Calculated properties

Formula	Space group	Functional	Result
LaCu9Al4	I4/mcm	r2SCAN	quadrupole coupling size (Al) 4.22 MHz; highest NQR line (Al) 1.22 MHz
NbSBr	F-43m	r2SCAN	quadrupole coupling size (S) 2.88 MHz; highest NQR line (S) 1.44 MHz; field gradient Vzz (Br) -12.1 ×10²¹ V/m²; field gradient's asymmetry (Br) 0.05; quadrupole coupling size (Br) 90.3 MHz; highest NQR line (Br) 45.2 MHz
hexagonal GeO9Rb2Si3	P6_3/m	r2SCAN	quadrupole coupling size (Ge) 7.02 MHz; highest NQR line (Ge) 1.17 MHz; field gradient Vzz (Si) 3.55 ×10²¹ V/m²; field gradient's asymmetry (Si) 0.75
trigonal Cl6KMgPb	P-31c	r²SCAN+rVV10	quadrupole coupling size (Cl) 19.8 MHz; highest NQR line (Cl) 10.8 MHz
rhombohedral Ba2IO6Rb	R-3	r2SCAN	quadrupole coupling size (Ba) 39.2 MHz; highest NQR line (Ba) 19.6 MHz; field gradient Vzz (I) -0.123 ×10²¹ V/m²; field gradient's asymmetry (I) 0.00; quadrupole coupling size (I) 2.05 MHz; highest NQR line (I) 0.615 MHz
rhombohedral ordered Ba0.5Sr0.5BeCl4	R-3	r²SCAN+rVV10	quadrupole coupling size (Sr) 10.7 MHz; highest NQR line (Sr) 1.78 MHz; field gradient Vzz (Be) -0.086 ×10²¹ V/m²; field gradient's asymmetry (Be) 0.00; quadrupole coupling size (Be) 0.110 MHz; highest NQR line (Be) 0.055 MHz
orthorhombic Co2LaNi3	Pmma	r2SCAN	quadrupole coupling size (Co) 50.0 MHz; highest NQR line (Co) 10.4 MHz
trigonal GeH2Pa2Sb	P-3m1	r2SCAN	quadrupole coupling size (Sb) 0.757 MHz; highest NQR line (Sb) 0.227 MHz; field gradient Vzz (H) -0.54 ×10²¹ V/m²; field gradient's asymmetry (H) 0.00; quadrupole coupling size (H) 0.037 MHz; highest NQR line (H) 0.028 MHz